DFT results

HSE06 run on defect complex of an oxygen vacancy and an added nitrogen atom near the a-SiO₂/a-InGaZnO₄ heterointerface (model 2), depth in a-InGaZnO₄ = 1.3 Å, relative to interface 2 (remark: one site in one model) finished: spin-only total magnetic moment of the supercell, charge state 0 = 1 μ_B, shortest bond distance from the N atom, to a neighbouring Zn, charge state 0 = 1.972 Å, net atomic charge on the N atom from IAO population analysis, charge state 0 = -0.83 e, largest Hirshfeld atomic magnetic moment, on N, in charge state 0 = 0.82 μ_B
HSE06 run on missing O atom with H added, near the boundary of amorphous HfO₂ on amorphous InGa₃Zn₂O₈, depth in a-InGa₃Zn₂O₈ = 2.5 Å, relative to interface 1 (remark: one site in one model; the passivant doesn't stay bonded at the defect) finished: spin-only total magnetic moment of the supercell, charge state +3 = 0.00 μ_B, shortest bond distance from the H atom, to a neighbouring O, charge state +3 = 0.980 Å, net atomic charge on the H atom from IAO population analysis, charge state +3 = 0.37 e
HSE06 run on V_O near the a-Al₂O₃/a-InGaZn₄O₇ interface, at a depth of 4.1 Å in amorphous Al₂O₃ from interface 1, 3-fold coordinated by Al (remark: one site in one model) finished: spin-only total magnetic moment of the supercell, charge state 0 = 0.00 μ_B, closest Al–Al distance across the vacancy at charge 0 = 2.60 Å
HSE06 run on Si dangling bond (backed by three N) near the interface of SiO2 on Si3N4 (model 2), depth in a-Si₃N₄ = 5.4 Å, relative to interface 1 (remark: one site in one model; the defect moves or rebonds away from this site) finished: spin-only total magnetic moment of the supercell, charge state -1 = 0.00 μ_B, shortest bond distance from the Si atom, to a neighbouring N, charge state -1 = 1.707 Å, net atomic charge on the Si atom from IAO population analysis, charge state -1 = 1.10 e
HSE06 run on missing O atom with H added, near the boundary of amorphous Al₂O₃ on amorphous InGa₃Zn₂O₈, depth in a-InGa₃Zn₂O₈ = 2.6 Å, relative to interface 1 (remark: one site in one model; the passivant doesn't stay bonded at the defect) finished: spin-only total magnetic moment of the supercell, charge state +2 = 1 μ_B, shortest bond distance from the H atom, to a neighbouring O, charge state +2 = 0.966 Å, net atomic charge on the H atom from IAO population analysis, charge state +2 = 0.39 e, largest Hirshfeld atomic magnetic moment, on Ga, in charge state +2 = 0.36 μ_B
HSE06 run on near-interfacial O_i defect in an a-HfO₂/a-In₃GaZn₂O₈ stack, 0.9 Å into the amorphous HfO2 from interface 1, bonded to 2 Hf + 1 O at charge +1, bonded to 1 Hf + 1 In + 1 Zn at charge -2 (remark: one site in one model) finished: spin-only total magnetic moment of the supercell, charge state -2 = 0.00 μ_B, shortest bond distance from the O atom, to a neighbouring Zn, charge state -2 = 1.955 Å, net atomic charge on the O atom from IAO population analysis, charge state -2 = -0.98 e
HSE06 run on H interstitial near the interface of coherent Si₀.₇₅Ge₀.₂₅ on Si(001), 6.8 Å into Si from interface 1, 2 Si bonds at q = +1, 1 Si bonds at q = -1 (remark: one site in one model) finished: spin-only total magnetic moment of the supercell, charge state +1 = 0.00 μ_B, shortest bond distance from the H atom, to a neighbouring Si, charge state +1 = 1.585 Å, net atomic charge on the H atom from IAO population analysis, charge state +1 = -0.14 e
HSE06 run on an O vacancy with added NH near the interface of amorphous HfO2 on amorphous In2O3, 2.0 Å into the amorphous HfO2 from interface 1 (remark: one site in one model; the passivant doesn't stay bonded at the defect) finished: spin-only total magnetic moment of the supercell, charge state +2 = 0.00 μ_B
HSE06 run on N on O's site with added H near the interface of amorphous Al2O3 on amorphous InGaZnO4, 2.5 Å into the amorphous InGaZnO4 from interface 1 (remark: one site in one model) finished: spin-only total magnetic moment of the supercell, charge state 0 = 0.00 μ_B
HSE06 run on a Si dangling bond (backed by three Si) near the interface of HfO2/nitrided SiO2 on Si(001), 0.5 Å into the Si from interface 4, the lower (001) face of Si against SiO2 (remark: one site in one model) finished: spin-only total magnetic moment of the supercell, charge state -1 = 0.00 μ_B, shortest bond length of the Si atom, to Si, charge state -1 = 2.378 Å, net atomic charge on the Si atom from IAO population analysis, charge state -1 = -0.31 e
HSE06 run on free-standing 1T-HfS₂ monolayer with Mn at the Hf site (remark: such sites, shapes and spins missed their lab check) finished: net spin magnetic moment (q = 0) = 3 μ_B, nearest-neighbor Mn–S distance in charge state 0 = 2.41 Å, Bader (QTAIM) charge of the Mn atom, q = 0 = 1.38 e, net spin magnetic moment (q = -1) = 4 μ_B, nearest-neighbor Mn–S distance in charge state -1 = 2.42 Å, Bader (QTAIM) charge of the Mn atom, q = -1 = 1.37 e
HSE06 run on an adatom of Mo on free-standing monolayer MoS2 (2H) under 4% biaxial tension (remark: the same atoms are lower as another defect; the spin is unsure; such sites, shapes and spins missed their lab check) finished: net spin magnetic moment (q = 0) = 4 μ_B
HSE06 run on O interstitial inside the layer of free-standing monolayer 2H-MoSe₂ (remark: such sites, shapes and spins missed their lab check) finished: net spin magnetic moment (q = -1) = 1 μ_B, nearest-neighbor O–Mo distance in charge state -1 = 1.99 Å, Bader (QTAIM) charge of the O atom, q = -1 = -1.15 e
HSE06 run on Si dangling bond (backed by two Ge and one Si) with added H near the interface of HfO2/SiO2 on Si0.75Ge0.25(001) strained to Si, 0.6 Å into the Si₀.₇₅Ge₀.₂₅ from interface 4, lower (001) face of Si₀.₇₅Ge₀.₂₅ against SiO₂ (remark: one site in one model) finished: spin-only total magnetic moment of the supercell, charge state 0 = 0.00 μ_B
r2SCAN run on an extra Mg atom in amorphous Si2N2O, charge 0, mean over cells (remark: a learned potential made the glass; the guest binds to a flaw of the glass in some cells) finished: M_tot at the migration IS = 0 μ_B, nearest-neighbour distance of Mg in the initial state of migration = 1.90 Å, deformation energy of the glass, initial site of the hop = 6.35 eV
HSE06 run on free-standing 1T-HfSe₂ monolayer with C at the Se site (remark: a carrier spreads over the cell; such sites, shapes and spins missed their lab check) finished: net spin magnetic moment (q = -1) = 1 μ_B, nearest-neighbor C–Hf distance in charge state -1 = 2.06 Å, Bader (QTAIM) charge of the C atom, q = -1 = -1.75 e
HSE06 run on carbon interstitial (C_i) in the vicinity of the SiO₂–4H-SiC(11-20) interface, interface 1, 2.2 Å inside the a-SiO₂, the +2 charge state binding to 1 O and 1 Si, the -2 state to 1 O and 2 Si (remark: one site in one model) finished: spin-only total magnetic moment of the supercell, charge state -1 = 1 μ_B, shortest bond distance from the C atom, to a neighbouring O, charge state -1 = 1.315 Å, net atomic charge on the C atom from IAO population analysis, charge state -1 = -0.50 e, largest Hirshfeld atomic magnetic moment, on C, in charge state -1 = 0.42 μ_B
HSE06 run on interstitial H near the interface of SiO2 on Si(001) under 1.5% biaxial compression, 5.7 Å into the amorphous SiO2 from interface 1, bonded to 1 O at charge +1, bonded to 1 Si at charge -1 (remark: one site in one model) finished: spin-only total magnetic moment of the supercell, charge state 0 = 1 μ_B, net atomic charge on the H atom from IAO population analysis, charge state 0 = 0.01 e, largest Hirshfeld atomic magnetic moment, on H, in charge state 0 = 0.76 μ_B
HSE06 run on Cu-for-Te substitution in a freestanding 2H-phase MoTe₂ monolayer (remark: such sites, shapes and spins missed their lab check) finished: net spin magnetic moment (q = -1) = 2 μ_B, nearest-neighbor Cu–Mo distance in charge state -1 = 2.62 Å, Bader (QTAIM) charge of the Cu atom, q = -1 = -0.07 e
HSE06 run on V_O near the SiO₂/Si₀.₇₅Ge₀.₂₅(110) interface, Si₀.₇₅Ge₀.₂₅ strained to Si, at a depth of 4.7 Å in amorphous SiO₂ from interface 2, 2-fold coordinated by Si (remark: one site in one model) finished: spin-only total magnetic moment of the supercell, charge state +2 = 0.00 μ_B, closest Si–Si distance across the vacancy at charge +2 = 5.53 Å
HSE06 run on an O vacancy near the interface of amorphous HfO2 on amorphous InGaZn4O7, 0.2 Å into the amorphous HfO2 from interface 1, at a site bonded to 2 Hf + 1 Zn (remark: one site in one model; the defect moves or rebonds away from this site) finished: spin-only total magnetic moment of the supercell, charge state +2 = 0.00 μ_B, shortest Hf-Zn internuclear distance across the vacancy with the defect in charge state +2 = 3.21 Å
HSE06 run on H_i near the interfaces of the ZrO₂/SiO₂/Si(001) stack, 1.7 Å into the amorphous SiO2 from interface 1, the upper (001) face of Si against SiO2, bonded to 1 O at charge +1, bonded to 1 Si at charge -1 (remark: one site in one model) finished: spin-only total magnetic moment of the supercell, charge state 0 = 1 μ_B, net atomic charge on the H atom from IAO population analysis, charge state 0 = 0.01 e, largest Hirshfeld atomic magnetic moment, on H, in charge state 0 = 0.75 μ_B
HSE06 run on oxygen vacancy near the interface of (0001)-oriented Al₀.₂₅Ga₀.₇₅N with Al₂O₃, 1.1 Å into amorphous Al₂O₃ from interface 1, Ga face (0001) of Al₀.₂₅Ga₀.₇₅N against Al₂O₃, site bonded to 2 Al + 1 Ga (remark: one site in one model) finished: spin-only total magnetic moment of the supercell, charge state 0 = 0.00 μ_B, closest Al–Al distance across the vacancy at charge 0 = 2.71 Å
r2SCAN+rVV10 run on isolated Ar atom on free-standing pristine single-layer 1H-MoS₂, at the transition state for permeation finished: total spin magnetic moment = 0.00 μ_B